Formula & Symmetry & Method & Result \\
\hline
Ca2CuAg & P4/mmm & r2SCAN & principal EFG component Vzz at the Ca site 0.01 ×10²¹ V/m²; principal EFG component Vzz at the Cu site 0.37 ×10²¹ V/m²; asymmetry parameter of the electric field gradient at Cu 0.00; magnitude of e²qQ/h at the Cu site 1.95 MHz; highest NQR transition frequency for Cu 0.974 MHz; principal EFG component Vzz at the Ag site -1.09 ×10²¹ V/m² \\
Tl4GeSiS6 & P1, no. 1 & r2SCAN+rVV10 & principal EFG component Vzz at the Ge site -7.37 ×10²¹ V/m²; asymmetry parameter of the electric field gradient at Ge 0.87; magnitude of e²qQ/h at the Ge site 34.9 MHz; highest NQR transition frequency for Ge 5.45 MHz; principal EFG component Vzz at the Si site -2.54 ×10²¹ V/m²; asymmetry parameter of the electric field gradient at Si 0.96 \\
Hf4RhZn & P4/mmm & r2SCAN & principal EFG component Vzz at the Rh site -3.61 ×10²¹ V/m²; asymmetry parameter of the electric field gradient at Rh 0.00; principal EFG component Vzz at the Zn site -1.62 ×10²¹ V/m²; asymmetry parameter of the electric field gradient at Zn 0.00; magnitude of e²qQ/h at the Zn site 4.77 MHz; highest NQR transition frequency for Zn 1.43 MHz \\
Y3Ga2Sn2 & Immm, no. 71 & r2SCAN & principal EFG component Vzz at the Ga site 3.71 ×10²¹ V/m²; asymmetry parameter of the electric field gradient at Ga 0.42; magnitude of e²qQ/h at the Ga site 15.3 MHz; highest NQR transition frequency for Ga 7.88 MHz; principal EFG component Vzz at the Sn site -9.97 ×10²¹ V/m²; asymmetry parameter of the electric field gradient at Sn 0.29 \\
AgBiOTe & P4/nmm, no. 129 & r2SCAN & principal EFG component Vzz at the Ag site -1.81 ×10²¹ V/m²; asymmetry parameter of the electric field gradient at Ag 0.00; principal EFG component Vzz at the Bi site -7.69 ×10²¹ V/m²; asymmetry parameter of the electric field gradient at Bi 0.00; magnitude of e²qQ/h at the Bi site 78.5 MHz; highest NQR transition frequency for Bi 13.1 MHz \\
CaYZnAl & P4mm, no. 99 & r2SCAN & principal EFG component Vzz at the Zn site 2.10 ×10²¹ V/m²; asymmetry parameter of the electric field gradient at Zn 0.00; magnitude of e²qQ/h at the Zn site 6.20 MHz; highest NQR transition frequency for Zn 1.86 MHz; principal EFG component Vzz at the Al site -1.08 ×10²¹ V/m²; asymmetry parameter of the electric field gradient at Al 0.00 \\
Sc3Hf2NbN6 & C2/m & r2SCAN & principal EFG component Vzz at the Hf site -2.26 ×10²¹ V/m²; asymmetry parameter of the electric field gradient at Hf 0.11; magnitude of e²qQ/h at the Hf site 184 MHz; highest NQR transition frequency for Hf 39.5 MHz; principal EFG component Vzz at the Nb site 0.83 ×10²¹ V/m²; asymmetry parameter of the electric field gradient at Nb 0.61 \\
Na2HgMnI6 & R3, no. 146 & r2SCAN+U+rVV10 & principal EFG component Vzz at the Mn site -0.181 ×10²¹ V/m²; asymmetry parameter of the electric field gradient at Mn 0.00; magnitude of e²qQ/h at the Mn site 1.44 MHz; highest NQR transition frequency for Mn 0.433 MHz \\
ZrNi4P2 & P4_2/mnm, no. 136 & r2SCAN & principal EFG component Vzz at the Zr site -3.78 ×10²¹ V/m²; asymmetry parameter of the electric field gradient at Zr 0.65; magnitude of e²qQ/h at the Zr site 16.1 MHz; highest NQR transition frequency for Zr 4.50 MHz; principal EFG component Vzz at the Ni site -2.17 ×10²¹ V/m²; asymmetry parameter of the electric field gradient at Ni 0.65 \\
Sr2ZnIn3 & Pmm2, no. 25 & r2SCAN & principal EFG component Vzz at the Zn site 7.95 ×10²¹ V/m²; asymmetry parameter of the electric field gradient at Zn 0.05; magnitude of e²qQ/h at the Zn site 23.5 MHz; highest NQR transition frequency for Zn 7.03 MHz \\
Nb4Rh5As5 & I-4 & r2SCAN & principal EFG component Vzz at the Nb site 1.21 ×10²¹ V/m²; asymmetry parameter of the electric field gradient at Nb 0.52; magnitude of e²qQ/h at the Nb site 9.35 MHz; highest NQR transition frequency for Nb 1.52 MHz \\
Ba3LaLuS6 & R-3c & r2SCAN+rVV10 & principal EFG component Vzz at the Ba site 4.92 ×10²¹ V/m²; asymmetry parameter of the electric field gradient at Ba 0.06; magnitude of e²qQ/h at the Ba site 28.1 MHz; highest NQR transition frequency for Ba 14.1 MHz; principal EFG component Vzz at the La site -17.8 ×10²¹ V/m²; asymmetry parameter of the electric field gradient at La 0.00 \\
Sr2PtRhN2 & Pmmm & r2SCAN & principal EFG component Vzz at the Sr site -4.20 ×10²¹ V/m²; asymmetry parameter of the electric field gradient at Sr 0.00; magnitude of e²qQ/h at the Sr site 31.0 MHz; highest NQR transition frequency for Sr 5.17 MHz; principal EFG component Vzz at the Rh site -14.6 ×10²¹ V/m²; asymmetry parameter of the electric field gradient at Rh 0.13 \\
KScCl4 & Pbcn, no. 60 & r2SCAN+rVV10 & principal EFG component Vzz at the K site 0.89 ×10²¹ V/m²; asymmetry parameter of the electric field gradient at K 0.75; magnitude of e²qQ/h at the K site 1.30 MHz; highest NQR transition frequency for K 0.706 MHz; principal EFG component Vzz at the Sc site 1.34 ×10²¹ V/m²; asymmetry parameter of the electric field gradient at Sc 0.17 \\
CsK4Cl5 & Immm, no. 71 & r2SCAN+rVV10 & principal EFG component Vzz at the Cs site 6.66 ×10²¹ V/m²; asymmetry parameter of the electric field gradient at Cs 0.53; magnitude of e²qQ/h at the Cs site 0.552 MHz; highest NQR transition frequency for Cs 0.115 MHz \\
YMg3Pd2 & Immm, no. 71 & r2SCAN & principal EFG component Vzz at the Y site 7.50 ×10²¹ V/m²; asymmetry parameter of the electric field gradient at Y 0.19 \\